HISS gives ordered Ta0.5Nb0.5As2 (P1, #1) a calculated band gap of 0.00 eV. r2SCAN+SOC gives Al_In^0 in ordered In0.25Al0.75N (P21, #4) (32-atom supercell) a calculated largest eigenvalue gap in the neighborhood of the Fermi level of 3.282 eV and a calculated energy separation between the highest filled and lowest empty states of 3.282 eV. r2SCAN predicts that a (11-20) film of SrCu (about 8 Å thick, with Au for the outermost Cu) has a calculated band gap of 0.00 eV. rVV10 gives Sn substituting for Pb (next to 3 Se) in PbCdSeTe (P1) (1 in 9) a substitution energy E_sub of 0.00 eV.